Calculations on Mg2Rh4Zn2B (I4/mmm) with r2SCAN yield an energy of formation of -0.48 eV per atom. With r2SCAN+rVV10, we obtain for ZrTeS4 (P2/m, monoclinic) a volume of 23.9 Å³ per atom. Calculations on Na2SbF5 (P212121) with r2SCAN yield a bulk over shear modulus of 1.69, a longitudinal sound speed of 3.26 km/s, a transverse sound speed of 1.87 km/s, a mean sound speed of 2.08 km/s, a Debye temperature of 250 K and a minimum lattice thermal conductivity of 0.64 W/(m K). Calculations on ZrAuZnSn (Pmmm, orthorhombic) with r2SCAN yield a bulk modulus of 117 GPa.